First-principles data

* orthorhombic Si2N2O [Cmc2_1, no. 36], Vac_{N}–Al_{Si}, charge 0, C1 symmetry: RPBE at r2SCAN's lattice aluminum–oxygen bond distance in the defect center 1.692 Å